First-principles data

| compound | symmetry | system | functional | ionization potential (IP) [eV] |
|---|---|---|---|---|
| Ag₂S₂SnTe (010) surface | Cmc2₁ | 2 Ag termination above 2 S, from the bulk band edges | r2SCAN+rVV10 | 5.53 |